At the transition-state theory on optB88-vdW//r²SCAN+rVV10 (no better than guessing on published processes) level, the initial uptake of dicarbonyl(cyclopentadienyl)(ethyl)ruthenium with no inhibitor on clean Mo(110) surface versus an a-SiO2 surface with 4.1 OH groups per nm² (precursor partial pressure 10 Pa) (remark: r2SCAN+rVV10 missed its lab check on sticking probabilities; first steps on ideal surfaces, not a film's selectivity; one patch of a glass that a learned potential made; the slab has a lower form; this approach missed its lab check on selectivity; uptake on Mo(110) may be too high; uptake on SiO2 is rough) shows a log10 uptake rate on Mo(110) minus log10 uptake rate on SiO2 at 150 °C of 3.1, a log10 uptake rate on Mo(110) minus log10 uptake rate on SiO2 at 250 °C of 3.5 and a log10 uptake rate on Mo(110) minus log10 uptake rate on SiO2 at 350 °C of 3.8.